| formula | space group | case | method | result | experiment |
|---|---|---|---|---|---|
| BiSeI (bismuth selenide iodide) | No. 62 | bromine substituting for iodine, 1 of 8 replaced | PBE0@PBE | computed max. energy gap near E$_F$ 2.868 eV; computed energy gap between occupied and unoccupied states 2.868 eV | undoped BiSeI (SbSI type, Pnma): band gap = 1.32 eV |
| CN$_3$Ti$_6$V$_2$ | No. 8 | - | r²SCAN | density of states within about 0.4 eV of the Fermi energy 0.615 states/eV per atom | - |